DFT results

Q: What does DFT (r2SCAN) give for monoclinic Sr<sub>2</sub>CaTaO<sub>6</sub> (#14)?
A: The elastic constant (C46) is -5.8 GPa.

Q: What does r2SCAN+rVV10 give for rhombohedral boron monoselenide (#166)?
A: The elastic constant (C11) is 252 GPa, the elastic constant (C12) is 38.5 GPa, the elastic constant (C13) is 7.2 GPa, the elastic constant (C33) is 35.5 GPa, the elastic constant (C44) is 11.9 GPa and the elastic constant (C14) is -0.7 GPa.

Q: What does DFT (r2SCAN) give for triclinic Na<sub>2</sub>Cu<sub>5</sub>Si<sub>4</sub>O<sub>14</sub> (#2)?
A: The elastic constant (C45) is -18.9 GPa, the elastic constant (C46) is -2.7 GPa and the elastic constant (C56) is -4.7 GPa.

Q: What does DFT (r2SCAN) give for tetragonal TiFePt<sub>2</sub> (#139)?
A: The elastic constant (C11) is 303 GPa, the elastic constant (C12) is 193 GPa, the elastic constant (C13) is 157 GPa, the elastic constant (C33) is 351 GPa, the elastic constant (C44) is 125 GPa and the elastic constant (C66) is 177 GPa.

Task: estimate the DFT (r2SCAN) result for triclinic copper(II) arsenate (#2).
Answer: elastic constant (C11) 159 GPa, elastic constant (C12) 54.6 GPa, elastic constant (C13) 70.3 GPa, elastic constant (C22) 106 GPa, elastic constant (C23) 49.9 GPa and elastic constant (C33) 162 GPa

Task: estimate the DFT (r2SCAN) result for Engel's salt (KMgH<sub>9</sub>C<sub>2</sub>O<sub>10</sub>).
Answer: elastic constant (C24) -23.2 GPa, elastic constant (C25) 6.2 GPa, elastic constant (C26) -7.0 GPa, elastic constant (C34) -19.3 GPa, elastic constant (C35) 7.9 GPa and elastic constant (C36) -6.0 GPa

Q: What does DFT (r2SCAN) give for rhombohedral Sc<sub>6</sub>UO<sub>12</sub> (#148)?
A: The elastic constant (C15) is 6.6 GPa.

Task: estimate the r2SCAN+rVV10 result for orthorhombic Eu<sub>2</sub>SnS<sub>4</sub> (#55).
Answer: elastic constant (C11) 121 GPa, elastic constant (C12) 43.2 GPa, elastic constant (C13) 41.5 GPa, elastic constant (C22) 91.7 GPa, elastic constant (C23) 45.7 GPa and elastic constant (C33) 101 GPa